DFT results

## cesium peroxide (CsO) (Immm)
optB86b-vdW results
directionally averaged hole effective mass (harmonic mean): 1.835 m0

## Cd1 Ni1 Pr4 (F-43m)
PBE results
enthalpy of formation: -0.24 eV atom⁻¹